[HSE06] rutile SnO2 [P4_2/mnm, tetragonal], substitutional In impurity at the Sn site next to a substitutional Zn impurity at the Sn site: binding energy (positive if bound) for n-type limit, EF = Ec = -0.75 eV